At the PBEsol level, SrAgGe₃ in No. 107 shows a cell volume per atom of 21.4 A^3/atom.